MACE-MPA-0 (machine-learned potential) gives TiSi (space group Cmmm) (-1% uniaxial strain along [010]) a ΔE vs. the undeformed cell of 0.160 meV atom⁻¹ and a uniaxial stress (+ tensile, − compressive) of -0.341 GPa.
GFN1-xTB (tight binding) predicts that AlB4N5 (space group R3m) (+2% biaxial strain in the (10-10) plane) has a volume of 7 Å³/atom.
DFT-PBEsol gives Li2TaPO6 (space group R3) a stiffness matrix element C13 of 130.5 GPa, a stiffness matrix element C33 of 354.8 GPa, a stiffness matrix element C44 of 158.9 GPa, a Poisson's ratio νH in the Hill approximation of 0.206, a longitudinal sound velocity vl (polycrystalline) of 7.809 km s⁻¹ and a transverse acoustic velocity vT in polycrystalline form of 4.754 km s⁻¹.
DFT (LDA) gives Mg2Cd2ZnHgTe6 (space group C2) (-0.5% biaxial strain in the (100) plane) an electron effective mass m* of 0.08 m_0.
DFT (LDA) gives HfTi3Si4 (space group Pm) a volume of 15 Å³/atom.
r²SCAN+rVV10 predicts that WMo2VSe8 (space group P-6m2) (+0.5% biaxial strain in the (0001) plane) has a near-Fermi-level density of states (DOS, window half-width ≈ 0.4 eV) of 0.114 states/eV per atom, a spin polarisation near the Fermi level of -22.48 % and a maximum local spin moment of 1.091 μ_B.
PET-OMAD-S (machine-learned potential) predicts that B5P3N2 (space group R3m) has a lowest optical phonon frequency at Γ (imaginary shown as negative) of 160.1 1/cm.
DFT (r2SCAN) predicts that Zn4RhFeO7 (space group P63/mmc) has a magnetic moment per atom of 0.4 μB/atom.
DFT (r2SCAN) gives FeMnVO6 (space group P42nm) a maximum local spin moment of 4.030 μ_B.
DFT-PBE predicts that a 2D sheet of GeSe (remark: doubtful) has an electron affinity of 3.3 eV.
DFT-PBEsol gives MnCoNi6 (space group P4/mmm) (+1.6% biaxial strain in the (001) plane, other dimensions held) a density of states at the Fermi energy of 1.098 states/eV per atom, a spin polarisation near the Fermi level of -67.03 %, a maximum local spin moment of 3.249 μ_B, a ΔE vs. the undeformed cell of 6.836 meV atom⁻¹ and an average in-plane stress (tensile positive) of 7.005 GPa.
PET-OMat-S (machine-learned potential) gives CoRuNi2 (space group C2/m) a lowest optical phonon frequency at Γ (imaginary shown as negative) of 130.8 1/cm.